A Hf atom (bonded to 4 N, and to O of the surface) of intact adsorbed Hf(NMe2)4 on AlN (10-10) face with all top aluminum sites singly occupied by OH and all top nitrogen sites singly occupied by hydrogen (adsorption density 1.08 nm⁻²) was studied in PBEsol ΔSCF on r²SCAN+rVV10 geometries (remark: not checked against measurements; the surface is metastable, as it has a lower form; at best metastable, as a reacted form is lower; less sure for a transition metal in a compound), where its Hf 4f7/2 core-level shift referenced to Hf bound to 4 N in gaseous TDMAH equals -0.81 eV.
Within r²SCAN ΔSCF on r²SCAN+rVV10 geometries, a Hf atom (bonded to 4 Br, and to 4 O of the surface) of intact adsorbed HfBr4 on hydroxylated anatase TiO2(001), with 4.7 terminal OH per nm² (coverage 0.78 per nm²) (remark: not checked against measurements; the real surface's full reconstruction is left out; less sure for a transition metal in a compound) is found to have a Hf 4f7/2 core-level shift with respect to Hf bound to 4 Br atoms in gaseous HfBr4 of -1.49 eV, a Hf 4f7/2 XPS shift due to initial-state effects, relative to Hf with 4 bonded Br neighbors in HfBr4 vapor of -0.22 eV and a Hf 4f7/2 core-level shift minus its initial-state part, relative to Hf bonded to 4 Br in gas-phase HfBr4 of -1.27 eV.
A surface Hf atom (bonded to 6 O, and to N of the adsorbate; 1.5 Å below the adsorbate-free surface's top heavy atom; one of 2 alike) beside the adsorbed product of the step O-H* + W(NtBu)2(NMe2)2 → O-W(NtBu)2(NMe2)* + HNMe2 on hydroxylated m-HfO2(-111) with terminal and bridging OH coverages of 2.3 and 2.3 nm⁻² (adsorption density 0.76 nm⁻²) was studied in HSE06 ΔSCF on r²SCAN+rVV10 geometries (remark: its lab check passed, but had no case like this; the product may have lower forms; less sure for a transition metal in a compound), where its hafnium 4f7/2 core-electron binding energy shift (ΔCEBE) from the same level in the substrate equals 0.02 eV.
Within PBEsol ΔSCF on r²SCAN+rVV10 geometries, a Hf atom (bonded to 4 N, and to N of the surface) of intact adsorbed Hf(NEtMe)4 on bare, distorted (100) surface of cubic TaN (adsorption density 0.65 nm⁻²) (remark: not checked against measurements; the thin slab distorts; the surface is metastable, as it has a lower form; the slab is probably too thin, so it may be 0.4 eV off; less sure for a transition metal in a compound) is found to have a core-level Hf 4f7/2 binding-energy shift (relative to Hf bonded to 4 N in gaseous Hf(NEtMe)4, after adding the adsorbate-free surface's work function) of -0.77 eV.
Within r²SCAN ΔSCF on r²SCAN+rVV10 geometries, a Hf atom (bonded to 4 N, and to 2 O of the surface) of intact adsorbed Hf(NEtMe)4 on p(2×1)-O/Mo(110) (0.5 ML, threefold hollow) (adsorption density 0.55 nm⁻²) (remark: not checked against measurements; at best metastable, as a reacted form is lower; less sure for a transition metal in a compound) is found to have a core-level Hf 4f7/2 binding-energy shift (relative to Hf bonded to 4 N in gaseous Hf(NEtMe)4, after adding the adsorbate-free surface's work function) of 0.62 eV, an initial-state part of the Hf 4f7/2 shift (relative to Hf bonded to 4 N in gaseous Hf(NEtMe)4, after adding the adsorbate-free surface's work function) of 2.31 eV and a final-state (screening) part of the Hf 4f7/2 shift (relative to Hf bonded to 4 N in gaseous Hf(NEtMe)4, after adding the adsorbate-free surface's work function) of -1.69 eV.
A Hf atom (bonded to 2 H and 12 C) of intact adsorbed HfCp2Me2 on dried non-crystalline SiO2 with strained, surface-exposed Si and free OH at an areal density of 1.4 nm⁻² (adsorption density 0.69 nm⁻²) was studied in r²SCAN ΔSCF on r²SCAN+rVV10 geometries (remark: not checked against measurements; one small patch, and a learned potential made the glass; the surface is metastable, as it has a lower form; partly dissociated, with a bond stretched by over 18%; at best metastable, as a reacted form is lower; less sure for a transition metal in a compound), where its core-level Hf 4f7/2 binding-energy shift (relative to Hf bonded to 12 C in gaseous HfCp2Me2) equals 1.89 eV, its initial-state part of the Hf 4f7/2 shift (relative to Hf bonded to 12 C in gaseous HfCp2Me2) equals 2.59 eV and its final-state (screening) part of the Hf 4f7/2 shift (relative to Hf bonded to 12 C in gaseous HfCp2Me2) equals -0.70 eV.
Within r²SCAN ΔSCF on r²SCAN+rVV10 geometries, a Hf atom (in a molecule with no bond to the surface; bonded to 4 N) of intact adsorbed Hf(NEtMe)4 on β-Si3N4(0001) (6.0 NH2/nm², 6.0 NH/nm²) (adsorption density 0.67 nm⁻²) (remark: not checked against measurements; less sure for a transition metal in a compound) is found to have a chemical shift of the Hf 4f7/2 binding energy relative to hafnium bonded to 4 nitrogen atoms in gaseous tetrakis(ethylmethylamido)hafnium of -0.47 eV, an initial-state core-level binding-energy shift of Hf 4f7/2 relative to Hf bonded to 4 N in TEMAH gas of 0.25 eV and a ΔBE_FS of Hf 4f7/2 relative to Hf bonded to 4 N in gaseous Hf(NEtMe)4 of -0.72 eV.
Within r²SCAN ΔSCF on r²SCAN+rVV10 geometries, a Hf atom (in Cl3Hf; bonded to 3 Cl, and to 2 O and W of the surface) of the adsorbed product of the step HfCl4 → HfCl3* + Cl* on p(2×1)-O/W(110) (0.5 ML, threefold hollow) (adsorption density 0.88 nm⁻²) (remark: not checked against measurements; the product may have lower forms; less sure for a transition metal in a compound) is found to have a XPS chemical shift of Hf 4f7/2 vs. Hf bonded to 4 Cl in HfCl4(g) (adsorbate-free surface work function added) of -2.79 eV, a Hf 4f7/2 binding-energy shift excluding final-state relaxation, with the pre-adsorption surface work function added (reference: Hf bonded to 4 Cl in gas-phase HfCl4) of -0.20 eV and a final-state (FS) term of the Hf 4f7/2 CLS (ref. Hf bound to 4 Cl in HfCl4 gas, adsorbate-free surface WF added) of -2.59 eV.
A Hf atom (in C6H18HfN3; bonded to 3 N, and to 2 O of the surface) of the adsorbed product of the step O-H* + Hf(NMe2)4 → O-Hf(NMe2)3* + HNMe2 on hydroxylated ZnO(10-10) surface of wurtzite with 3.0 terminal OH, 3.0 bridging OH and 3.0 H2O molecules per nm² (adsorption density 0.75 nm⁻²) was studied in r²SCAN ΔSCF on r²SCAN+rVV10 geometries (remark: not checked against measurements; the product may have lower forms; less sure for a transition metal in a compound), where its Hf 4f7/2 core-level shift referenced to Hf bound to 4 N in gaseous TDMAH equals -0.29 eV, its initial-state Hf 4f7/2 binding-energy shift with respect to Hf bonded to 4 N in the gas-phase Hf(NMe2)4 molecule equals 0.42 eV and its ΔEFS, final-state Hf 4f7/2 shift relative to Hf with 4 N neighbors in free Hf[N(CH3)2]4 equals -0.71 eV.
A Hf atom (bonded to 4 O, and to O of the surface) of intact adsorbed Hf(OtBu)4 on O-precovered Ru(0001) (0.25 ML, hcp sites, 2×2) (adsorption density 0.57 nm⁻²) was studied in PBEsol ΔSCF on r²SCAN+rVV10 geometries (remark: not checked against measurements; a bond of the surface opens; less sure for a transition metal in a compound), where its core-level Hf 4f7/2 binding-energy shift (relative to Hf bonded to 4 O in gaseous Hf(OtBu)4, after adding the adsorbate-free surface's work function) equals 0.02 eV.